Calculated properties

We ran RPBE//r²SCAN+rVV10 on the reaction O-H* + Si3H8 → O-SiH2(SiH3)* + SiH4 (first ligand exchange) on amorphous SiO2 with 4.1 × 10¹⁴ OH groups/cm² (1.45 nm² supercell) (remark: r2SCAN+rVV10 missed its lab check on barriers; one patch of a glass that a learned potential made) and found that its activation energy Ea measured from the adsorbed state is 1.70 eV, its E(TS) − E(separated reactants) is 2.14 eV, its reverse barrier height measured from the adsorbed product state is 2.49 eV and its overall barrier Eb (biggest climb from any state to a downstream state, up to and including desorption) is 2.14 eV.